DFT results

formula	case	functional	remark	result
gaseous RuS⁻	quartet, anion of: ruthenium monosulfide	B2GP-PLYP-D3(BJ)//ωB97X-D3(BJ)	spin-contaminated	electronic energy of the sextet relative to the quartet 0.41 eV
H2_ad → 2 H_ad on Ru(0001) with a preadsorbed O layer of 11.8 atoms nm⁻²	1.02 nm² surface supercell	optB88-vdW//rev-vdW-DF2	the same calculation in rev-vdW-DF2 missed its lab check on clean surfaces' barriers; a stray imaginary mode, so a lower structure may lie near	activation barrier from the adsorbed reactant 0.40 eV